Calculated properties

NiCu3Al6 [P3m1, trigonal], neutral V_{Cu} defect (site 3 of 3), supercell size: 30 atoms, reference: pure elements | LDA (remark: doubtful: it includes the strain energy of another functional's geometry) | defect formation energy: 0.87 eV
Bi2O2Te [I4/mmm, tetragonal], Co_{Bi} defect, substitution level 1/10 | GGA-PBEsol | length of lattice vector a: 3.917 Å | lattice constant c: 12.80 Å | avg. dopant–NN distance (4 neighbors): 1.996 Å | lattice volume change on a per-atom basis: -1.142 %